Computed values

A B atom (in BH3; bonded to 3 H, and to 2 Si of the surface) of reacted BH3 (inserted into a surface Si-Si bond) on Si(100)-(2×1), with one Cl on each dimer atom (coverage 0.85 per nm²) was studied in PBEsol ΔSCF on r2SCAN+rVV10 geometries (remark: not checked against measurements; other products may be lower), where its B 1s binding energy shift relative to B bonded to 3 H in gas-phase BH3 equals -4.22 eV.
A B atom (in B2H6; bonded to 4 H, and to Hf of the surface) of reacted B2H6 (rearranged) on fluorinated (001) surface of monoclinic HfO2 with a bridging F coverage of 7.6 nm⁻² (coverage 0.95 per nm²) was studied in r2SCAN ΔSCF on r2SCAN+rVV10 geometries (remark: not checked against measurements; one of several forms of this termination; the surface is metastable, as it has a lower form; other products may be lower), where its B 1s binding energy minus that of B bonded to 4 H and B in gaseous B2H6 equals -2.74 eV, its initial-state B 1s binding energy shift with respect to B bound to 4 H and another B in gaseous B2H6 equals -0.81 eV and its final-state contribution to the B 1s core-level shift relative to B bonded to 4 H and B in gas-phase B2H6 equals -1.93 eV.
A B atom (in BCl; bonded to Cl, and to 4 Ta of the surface) of reacted BCl3 (split into BCl (on Ta) and 2 × Cl (on Ta)) on bare Ta(110) (coverage 0.81 per nm²) was studied in RPBE ΔSCF on r2SCAN+rVV10 geometries (remark: not checked against measurements; other products may be lower), where its XPS chemical shift of B 1s vs. B bonded to 3 Cl in BCl3(g) (adsorbate-free surface work function added) equals -6.87 eV.